Task: estimate the ωB97X-D3(BJ) result for gas-phase ligand exchange between MoF6 and GeH4 to form MoHF5 and GeH3F.
Answer: d(Mo-F) for the reacting bond of reactant 1 1.82 Å, Mo–F Mayer bond order in the first reactant (reacting bond) 0.97, net charge on the Mo atom in reactant 1 by Hirshfeld partitioning 1.15 e, bond distance d(Ge–H) (reactant 2, reacting bond) 1.53 Å, Mayer bond order of the second reactant's reacting germanium–hydrogen bond 0.96 and Ge Hirshfeld charge (reactant 2) 0.24 e

Task: estimate the r2SCAN result for GaAlAs2 (P-4m2) with Be on 6.25% of the Ga sites (6.8×10²⁰ cm⁻³) (ordered alloy, periodic array of neutral dopants, at the undoped r2SCAN lattice, no spin-orbit coupling) (remark: not checked against measurements).
Answer: ΔE_VBM (doped minus undoped, host cores aligned) 0.056 eV, valence-band-edge spectral weight after doping 99 %, percentage contribution of beryllium to the valence band maximum (VBM) 0.6 %, energy shift of the bottom of the conduction band on doping, with the cores of the host atoms lined up 0.079 eV, spectral weight retained by the conduction band edge 95 % and CBM weight on Be 0.5 %

Task: estimate the r2SCAN on HSE06 geometries result for a Cr substitutional on Ti (CrTi) in rutile TiO2 in P4_2/mnm, #136 (charge +1, spin 1/2, about C1 symmetry, nucleus: O with 1 Cr at 1.90 Å and 2 Ti at 1.92 to 2.07 Å, 1.9 Å from the atom with the most spin).
Answer: ¹⁷O quadrupole coupling constant -2.95 MHz and Voronoi atomic spin population ρ 0.002 electrons

Q: What does r2SCAN+rVV10 give for an O atom (in C4H11O3P; bonded to H and P; donating an H bond to Cl; one of 2 alike) of reacted BuPO3H2 (bonded to the surface, from which Cl came loose) on Si(100)-(2×1), with one Cl on each dimer atom (coverage 0.42 per nm²) (remark: other products may be lower)?
A: The O-H bond distance is 1.00 Å, the O-P bond distance is 1.55 Å, the donated H-bond length (H···Cl) is 2.02 Å and the height z (z = 0 at the top heavy atom of the adsorbate-free surface) is 1.6 Å.

Task: estimate the rev-vdW-DF2 result for the reaction NH3* + Cl* → NH2* + HCl* on Al/Cu-terminated η2-CuAl(001) (axes b < c < a) (remark: this method missed its lab check; a lower minimum lies just before the saddle).
Answer: barrier height from the separately adsorbed reactants 1.75 eV

Task: estimate the r2SCAN ΔSCF result for the Al-O pair (Al(Y)–O(i)) in C-type Y2O3 (charge +2, on the Y site with 6 O at 2.25 to 2.33 Å, atom: O with 2 O at 1.46 to 1.47 Å and 1 Al at 1.93 Å, part of the defect) (remark: such values missed their lab check; less sure, as charge may have moved towards the hole).
Answer: O 1s core-level shift relative to the perfect crystal 6.58 eV and final-state term of the O 1s CLS (referenced to the defect-free bulk) -0.18 eV

Task: estimate the r2SCAN ΔSCF on r2SCAN+rVV10 geometries result for a Ru atom (bonded to H and 6 C, and to 2 Si and Ge of the surface) of intact adsorbed Ru(EtCp)2 on clean Si0.5Ge0.5(100)-p(2×2) with buckled dimers (surface concentration Γ = 0.82 nm⁻²) (remark: not checked against measurements; one random arrangement of the alloy; partly dissociated, with a bond stretched by over 18%; less sure for a transition metal in a compound).
Answer: core-level Ru 3d5/2 binding-energy shift (relative to Ru bonded to 10 C in gaseous Ru(EtCp)2) -0.06 eV, initial-state part of the Ru 3d5/2 shift (relative to Ru bonded to 10 C in gaseous Ru(EtCp)2) 2.16 eV and final-state (screening) part of the Ru 3d5/2 shift (relative to Ru bonded to 10 C in gaseous Ru(EtCp)2) -2.22 eV

Task: estimate the r2SCAN result for an extra Zn atom in amorphous Ni50Ta50 (relaxed from the largest voids, mean over sites) (remark: this method missed its lab check; a learned potential made the glass; single hops understate the barrier to diffusion).
Answer: lowest barrier for a single hop 1.21 eV